DFT results

Crystal & Space group & Theory & Result \\
\hline
YIrSi & P2_1/c, No. 14 & r²SCAN & zz component of the Y electric-field-gradient tensor in its principal axis system -3.38 ×10²¹ V/m²; EFG asymmetry parameter η at the Y site 0.54; zz component of the Si electric-field-gradient tensor in its principal axis system -3.54 ×10²¹ V/m²; EFG asymmetry parameter η at the Si site 0.63 \\
C3H6NNaO4 & P2_1/c, No. 14 & r2SCAN+rVV10 & elastic stiffness constant C46 -1.8 GPa \\
CdBi2 & I4/mmm, No. 139 & r2SCAN+rVV10 & reflectivity at 450 nm 55 %; reflectivity at 550 nm 74 %; reflectivity at 633 nm 76 %; reflectivity at 650 nm 76 % \\
La2NiRhO6 & P2_1/c, No. 14 & r2SCAN+U & average QTAIM charge of La 2.16 e; average QTAIM charge of Ni 1.34 e; average QTAIM charge of Rh 1.55 e; average QTAIM charge of O -1.20 e \\